- wurtzite MgO [P63mc], +3% biaxial strain in the (11-20) plane: HSE06 calculated E$_{gap}$ 5.00 eV; vs experimental value: unstrained MgO (Fm-3m): band gap = 7.83 eV
- SnSi$_2$Ge$_3$ [I$\bar{4}$m2, no. 119]: PBE0 calculated E$_{gap}$ 1.40 eV